C₁₆H₁₀HgN₄S₄ (C2)
functional: rVV10
remark: doubtful: the cell isn't fully relaxed
conduction-band effective mass: 0.56 m_0

SrAg₆Si₂ (P4/mmm), on the lattice of CaAg6Si2
functional: SCAN
near-Fermi-level density of states (DOS, window half-width ≈ 0.2 eV): 0.276 states/eV per atom

V₃TaS₂Se₄Te₂ (P3m1)
functional: SevenNet-0 (machine-learned potential)
remark: doubtful: it includes the strain energy of another functional's geometry
formation energy: -0.67 eV atom⁻¹

HfSeI2 (R3m)
functional: DFT-PBEsol
remark: doubtful: it relaxed to a cell whose proportions differ from the given one's by over 8%
second-order elastic constant C13: 8.27 GPa
second-order elastic constant C33: 19.54 GPa
second-order elastic constant C44: 11.79 GPa
ν_VRH: 0.297
polycrystalline longitudinal sound velocity: 2.268 km s⁻¹
transverse wave speed c_T in a polycrystalline solid: 1.219 km s⁻¹

MgCd₄Zn₂Te₇ (Imm2), -2% uniaxial strain along [100]
functional: DFT-r2SCAN
conduction-band effective mass: 0.11 m_0

V₄W₅ (I4/mmm)
functional: DFT-r2SCAN
a: 9.245 Å
c-axis lattice parameter: 3.095 Å
calculated density: 14.10 g/cm³
avg. NN distance r_NN: 2.655 Å

CaAuZn₂Ga (I4mm)
functional: DFT-PBEsol
formation energy: -0.43 eV atom⁻¹

Nb2AgCo3 (R-3m)
functional: MACE-MPA-0 (machine-learned potential)
compression modulus: 182 GPa

PbBi2Te2Se2 (P2/m)
functional: vdW-DF3-opt2
theoretical bandgap energy: 0.34 eV

Ni₆AlS₂ (I4mm)
functional: DFT-r2SCAN
near-Fermi-level density of states (DOS, window half-width ≈ 0.2 eV): 0.567 states/eV per atom

Nb3MoRu2 (P4/mmm), +0.75% uniaxial strain along [001]
functional: PET-OMAD-S (machine-learned potential)
strain energy per atom: 0.667 meV atom⁻¹
uniaxial normal stress (compression negative): 1.818 GPa

half-Heusler NbIrGe (F-43m)
functional: PBEsol+DMFT
largest paramagnetic-state d-shell local moment at long times: 0.022 μB
maximum equal-time d-shell moment: 1.680 μB

RbMnCl3 (P4/mbm), spins parallel
functional: DFT (LDA)
maximum local spin moment: 4.539 μB
experimental value: RbMnCl3 (phase not stated): ordered moment 3.9 μB (for Mn, 4.2 K, from (100)+(003)+(101) magnetic lines, neutron diffraction)

In₈Ge₃ (C2/m)
functional: DFT-PBEsol
remark: doubtful: the k-mesh, or the interpolation on it, may be too coarse
formation energy: 0.10 eV atom⁻¹

Zr₄TaN₄ (I4/m), +1% biaxial strain in the (001) plane
functional: PET-OMat-S (machine-learned potential)
V/N: 13.3 Å^3/atom

PbSi₃C₂Ge₂ (Cm), at 1.5 GPa
functional: DFT (LDA)
near-Fermi-level density of states (DOS, window half-width ≈ 0.2 eV): 0.258 states/eV per atom